TlIn2Ga2O6(AsO4) in P-1 / r2SCAN+rVV10 / modulus of elasticity in shear: 41 GPa / modulus of elasticity: 108 GPa
Ga3Al5O12 in R3c, (10-11) surface / r2SCAN / γ_surf: 1.8 J/m²
Hf12TlPbGe4C6 in P-6 / r2SCAN / volume per atom: 17 Å^3/atom
K17Mg9CdOF35 in I4mm / r2SCAN+rVV10 / net spin moment: 0.0 μB per atom
LiCd2Al5Te10 (lithium cadmium aluminum telluride) in P1 / r2SCAN+rVV10 / ΔE_f: -0.6 eV atom⁻¹
CdSiAsP in I2_12_12_1 / r2SCAN+rVV10 / net spin moment: 0.0 μB per atom
(110) intermetallic Zr3Ru4Bi surface in Im-3m / RPBE / N adsorption energy (RPBE): -0.96 eV
Mo3Al2C in P4132 / HSE06 / ΔE_f: -0.2 eV atom⁻¹
Ti7C6 in P-1 / r2SCAN / ΔE_f: -1.0 eV atom⁻¹
Ni3Ti5GeO15 in P21 / r2SCAN+U / volume per atom: 11 Å^3/atom
intermetallic Mo2Ga3 in P4/m / r2SCAN / net spin moment: 0.0 μB per atom
gadolinium orthotantalate (GdTaO4) in C2/c, (010)-oriented surface / band alignment (HSE06, as a correction to r2SCAN) / HSE06 conduction band offset relative to cubic SiC: 1.61 eV / valence-band discontinuity ΔE_v seen by holes from cubic SiC (HSE06 hybrid functional): 1.91 eV / lower of the HSE06 electron and hole injection barriers from cubic SiC at the lowest-energy surface: 1.61 eV
Sr3CuZn2Si3 (strontium copper zinc silicide) in Cmcm / r2SCAN / ΔE_f: -0.5 eV atom⁻¹
(210) GaBH4 surface in F-43m / r2SCAN+rVV10 (remark: the crystal distorts in a learned potential) / electron affinity (semilocal DFT): 2.66 eV / ionization potential (semilocal DFT): 6.40 eV
Rb2Pt3SnTe6 (rubidium platinum tin telluride) in R-3m / HSE06 / computed smallest direct band-gap energy E_g,dir: 0.20 eV / computed band gap with SOC: 0.25 eV
In8W7Se14S8 in P-6 / r2SCAN / net spin moment: 0.0 μB per atom
Cs2NdTbTe4 in P2/m / r2SCAN (remark: 4f moments left out) / net spin moment: 0.0 μB per atom
ScMoCo2SiAs in Pmn21 / HSE06 / computed E_g: 0.0 eV
CdSnAsP in I2_12_12_1 / r2SCAN+rVV10 / ΔE_f: -0.2 eV atom⁻¹
intermetallic TaPt5Zn in P4/mmm / r2SCAN / ΔE_f: -0.6 eV atom⁻¹
Ba4Cd4Ge19 (barium cadmium germanide) in I-43m, (321)-oriented surface / r2SCAN (remark: may be polar) / γ_surf: 0.7 J/m²
LiZnGeO2(BO3) in Pbam, (201)-oriented surface / r2SCAN / ionization energy: 6.6 eV
SrGa2SeS3 in Fddd / r2SCAN, over all directions / electron band mass: 0.75 m₀
Sr6ThO8 (strontium thorium oxide) in Fm-3m / r2SCAN / net spin moment: 0.0 μB per atom